Relaxed structures from a DFT study of the gas-phase abstraction IrF6 + GeH3 → IrF5 + GeH3F

They can include metastable forms and fragments. Learned potentials proposed many of the starting structures.

An intermediate (6 F, 1 Ge, 3 H and 1 Ir atoms, triplet), relaxed in ωB97X-D3(BJ):
11
pbc="F F F"
Ir -0.731 0.13 1.142
F 0.653 -0.782 1.934
F 0.529 1.411 0.497
F -0.245 -0.898 -0.573
F -1.123 1.092 2.661
F -1.951 -1.18 1.704
F -2.033 0.954 0.143
Ge 1.066 -0.235 -1.714
H 0.481 1.066 -2.233
H 1.043 -1.389 -2.715
H 2.311 -0.171 -0.848
